Simulation summary

Ta(CH3O)4 adsorbed on N-terminated ε-TaN(10-11) by r²SCAN+rVV10//rev-vdW-DF2 (remark: the same calculation in rev-vdW-DF2 missed its lab check) => formation energy ΔE_f with respect to solid tantalum and gaseous CH4, H2O and H2 -2.93 eV
amorphous SiO2 on an amorphous InGaZnO4 substrate, Ga atom (bonded to 4 O at 1.85 to 1.87 Å; 5.2 Å into the amorphous InGaZnO4 from the interface) in a stack by HSE06 ΔSCF (remark: atoms' shifts narrowly missed their lab check; one small model of the interface) => Ga 2p binding energy shift relative to the average inside the amorphous InGaZnO4 0.16 eV
CCN* → CN* + C* on Al-terminated RuAl(100) by harmonic transition-state theory on rev-vdW-DF2 (remark: this method missed its lab check on barriers) => log10 of the forward rate coefficient in s⁻¹ at 200 °C -5.6, log10 of the forward rate coefficient in s⁻¹ at 300 °C -2.3, log10 of the forward rate coefficient in s⁻¹ at 400 °C 0.0, lg(k_rev/s⁻¹) at 300 °C, site-normalised, unit coverages 3.1
Br⁻ formation from gaseous SeBr(NH2) by electron-induced ion-pair dissociation, leaving Se(NH2)⁺ by PBE0-D3(BJ)//ωB97X-D3(BJ) (remark: not checked against measurements) => thermochemical threshold E_th(0 K) 7.49 eV
oxygen interstitial defect in a-Ga-Zn-O, Ga/Zn = 1/1, at a site where it rests at charge 0 as a peroxide ion, with O bonded to Ga at 1.88 Å, Zn at 1.99 Å, and O bonded to Zn at 1.98 Å, Zn at 1.98 Å, Fermi level at the conduction band minimum, against ½O2 by DD-PBE0 (remark: a learned potential made the glass; not checked against measurements, and a related check on crystals missed; one site in one model) => E^f (q = 0) 0.97 eV, E^f (q = -2) -2.05 eV
wz-AlN:Mg,Si with 8.33% Mg and 8.33% Si as percentages of all cation sites, (0001) film at -3% biaxial strain, one quasi-random Al40Mg4Si4N48 cell, single domain by r2SCAN (remark: the same calculation in r2SCAN+rVV10 missed its lab check) => effective thin-film piezoelectric coefficient d33,f (substrate-clamped, along the surface normal) 2.10 pm/V
gas-phase dissociation AlCl2(NMe2) → AlCl2 + NMe2 by r²SCAN-D4//ωB97X-D3(BJ) (remark: not checked against measurements) => BDE at 0 K 3.68 eV
the gas-phase reaction Al(CH2CHCH2)(C2H5)2 → AlH(CH2CHCH2)(C2H5) + C2H4 by rev-vdW-DF2//PBE0-D3(BJ) (remark: the same calculation in ωB97M-V missed its lab check) => heat of reaction, ΔH, at 298 K 111.0 kJ/mol
FCO⁺ formation from gaseous HCOF⁺ by neutral loss of H by ωB97M-V//ωB97X-D3(BJ) (remark: not checked against measurements) => dissociation energy (T = 0 K) 1.42 eV
Mo(NH2)Cl5 bound to the (001) face of β-Mo2N terminated by both molybdenum and nitrogen by rev-vdW-DF2 (remark: this method missed its lab check) => formation energy ΔE_f with respect to solid molybdenum and gaseous HCl, NH3 and H2 -6.10 eV
GaN (gallium nitride), H_i–In_Ga, charge -1, Cs symmetry by HSE06 at r²SCAN's lattice => mean bond length d_H–Ga from the defect H to its 2 nearest Ga atoms (72-atom host supercell, 1×1×1 k-mesh) 1.848 Å
short-circuited Pt(111)/wurtzite Al0.67Sc0.33N(0001)/Pt(111) capacitor, 8 cation planes thick, ordered alloy with zigzag chains of the rarer cation, at +2% biaxial strain, fcc Pt strained to fit the film, abrupt single-domain model by TASK on r²SCAN+rVV10 geometries (remark: the same calculation in r2SCAN+rVV10 missed its lab check; includes any change in the interface's bonding) => change in electron barrier height on polarisation reversal (pointing away from the electrode minus towards it) -0.11 eV